Computed values

α-cristobalite SiO2(101) slab bearing 4.9 single silanols (≡Si-OH) per square nanometer of surface, band of the Si-O stretch of OH bonded to Hf and Si (one mode per cell) at the reacting site before the step O-HfI3* + H → O-HfI2* + HI (earlier: HfI4 binds at O-H and loses I as HI), 1.6 nm² cell | rev-vdW-DF2 | mean length of the stretching bonds 1.692 Å
wurtzite ZnO (P6_3mc), substitutional Cu on the Zn site, charge +1, 2 unpaired electrons | PBEsol (remark: its small supercell probably lowers the symmetry; from a small supercell, whose images affect the defect strongly) | distance from Cu to O (the 2 nearest O) 1.94 Å | distance from Cu to O (the 3rd nearest O) 1.94 Å | distance from Cu to O (the 4th nearest O) 1.96 Å
amorphous Ga-Zn oxide (Ga:Zn = 5:1), O atom (neighbours Ga at 1.84 Å (which has 4 O), Ga at 1.88 Å (5 O), Ga at 1.94 Å (4 O)), defect-free, quenched sample 1, 1 eV broadening, energy scale calibrated to ZnO's measured peak | r2SCAN with half a core hole (remark: such values missed their lab check; a learned potential made the glass) | onset of the O K-edge absorption (where the cross-section reaches 0.25 Mb) 533.19 eV | centroid of the O K-edge absorption (over 528 to 548 eV) 539.43 eV | peak energy of the O K-edge absorption (1st of 3 peaks) 534.6 eV | peak energy of the O K-edge absorption (2nd of 3 peaks) 536.2 eV | peak energy of the O K-edge absorption (3rd of 3 peaks) 539.3 eV
Ru (P6_3/mmc), (0001) cleavage through a layer of interstitial H, 5.26 H per nm² or 1 per 3 primitive cells of the plane, neutral cell, cut between atomic planes 2.13 Å apart | r²SCAN | rigid separation energy (at a rigid opening of 0.25 Å) 0.456 J/m² | rigid separation energy (at a rigid opening of 0.45 Å) 1.113 J/m² | rigid separation energy (at a rigid opening of 0.51 Å) 1.322 J/m² | rigid separation energy (at a rigid opening of 0.65 Å) 1.807 J/m² | rigid separation energy (at a rigid opening of 0.9 Å) 2.612 J/m² | rigid separation energy (at a rigid opening of 1.4 Å) 3.797 J/m²
bare bixbyite In2O3(111), ligand transfer O* + MoF6 → O-MoF5* + F*, which hands F to a top In atom (originally bonded to 5 O), 1.78 nm² cell | r2SCAN+rVV10 (remark: the ligand ends on another atom) | zero-point correction to the reaction energy (from the separated reactants to the product) 0.02 eV
alpha-Al2O3 (R-3c), complex of substitutional Ca on the Al site and substitutional F on the O site, charge +2, spin 1, about C1 symmetry, nucleus: Ca with 1 F at 2.10 Å and 5 O at 2.14 to 2.28 Å, part of the defect, 4.06 Å from the atom with the most spin | r2SCAN on HSE06 geometries (remark: the sign means little, as η is near 1) | quadrupole coupling eQVzz/h of ⁴³Ca 1.89 MHz
NbN (Fm-3m), under a constant hydrostatic pressure of 4 GPa, in tension along [111], other stresses relaxed, stress and strain counted from the hydrostatic state | r²SCAN (remark: in r2SCAN the structure is unstable, or nearly so, even before it's strained) | transverse strain (perpendicular to the load and to [1-10], at 1% tensile strain) -0.4 % | transverse strain (perpendicular to the load and to [1-10], at 2.5% tensile strain) -1.0 % | transverse strain (perpendicular to the load and to [1-10], at 5% tensile strain) -1.9 % | transverse strain (perpendicular to the load and to [1-10], at 7.5% tensile strain) -2.8 % | transverse strain (perpendicular to the load and to [1-10], at 10% tensile strain) -3.7 % | transverse strain (perpendicular to the load and to [1-10], at 12.5% tensile strain) -4.7 %
monoclinic ZrO2, substitutional Ir on the Zr site, net spin 0 μB at charge -1 and 1 μB at charge -2 | HISS (remark: a lower electronic state was found; one charge is never the lowest (negative U); the host also self-traps holes; such values missed their lab check) | vertical emission energy if radiative (hole capture at charge -2) 2.04 eV